NaFePb2O6 (R3) | DFT (r2SCAN) | volumetric mass density 7.538 g/cm^3 | mean NN distance 1.988 Å | unit-cell edge length a 5.454 Å | unit-cell edge length c 15.12 Å | ⟨dNN⟩ (Na site, 3-fold coordination) 2.256 Å
Ni6SbSn (P-6m2) | DFT (r2SCAN) | average volume per atom 13 Å3/atom